Calculated properties

Formula & Symmetry & Case & observed & Functional & Remark & m$_{e}$* [m0] \\
\hline
Mg2SiGeO6 & C2/m & 1 + 1 superlattice & - & mBJ & - & 0.42 \\
Ba$_{2}$CuAs & Fm-3m & - & - & r²SCAN & - & 0.17 \\
hexagonal La$_{2}$O$_{3}$ & - & - & - & HSE & - & 1.02 \\
BaSrGaNbO6 & F-43m & 1 + 1 superlattice & - & GGA-PBEsol & doubtful & 1.28 \\
ZrGeO$_{4}$ & Cmmm & - & - & TASK & - & 0.43 \\
CsScO2 & R-3m & - & - & GGA-PBEsol & - & 0.42 \\
Na4SiGeO6 & Cm & 1 + 1 superlattice & - & GGA-PBEsol & - & 0.45 \\
TiO2 & I41/amd & - & TiO2 (anatase, I41/amd): electron mass = 1 m_e (approximate) & GLLB-SC & - & 1.16 \\
Li$_{2}$Lu$_{2}$Pd$_{2}$SiGe & P3m1 & SL with (m, n) = (3, 3) & - & DFT-LDA & - & 0.34 \\
ZnSiAsP & P-4 & SL with (m, n) = (2, 2) & - & GGA-PBEsol & - & 0.40 \\
Yb4Bi2O & I4/mmm & - & - & r²SCAN & - & 0.16 \\
CdGeN$_{2}$ & I-42d & - & - & GGA-PBEsol & - & 0.12 \\
SnSi$_{3}$ & I-42d & - & - & r²SCAN & - & 0.26 \\
Rb$_{2}$ZrI$_{3}$Br$_{3}$ & R-3m & SL with (m, n) = (2, 2) & - & DFT-LDA & doubtful & 0.77 \\
Al2SeS & Cmmm & 1 + 1 superlattice & - & TASK & - & 0.45 \\
NaAgCdSe2 & P3m1 & - & - & r²SCAN & doubtful: the gap is so narrow that the bands may be inverted & 0.10 \\
Cd$_{2}$SiGeN$_{4}$ & I-4 & SL with (m, n) = (1, 1) & - & LAK & - & 0.23 \\
CsLaCdS$_{3}$ & Cmcm & - & - & GGA-PBEsol & - & 0.32 \\
CsRbMgCdSb2 & Pmm2 & 1 + 1 superlattice & - & HSEsol & - & 0.18 \\
2H-CuGaO$_{2}$ & P6$_{3}$/mmc & - & - & GGA-PBEsol & - & 0.47 \\
CdHgC$_{2}$N$_{4}$ & R-3m & SL with (m, n) = (2, 2) & - & HSE & - & 0.81 \\
Zn$_{2}$HfSnO$_{6}$ & R3 & SL with (m, n) = (2, 2) & - & r²SCAN & - & 0.31 \\
SrLaLiSTe$_{2}$ & Cmcm & - & - & r²SCAN & - & 0.48 \\
wurtzite MgS & P63mc & - & - & GGA-PBEsol & - & 0.25 \\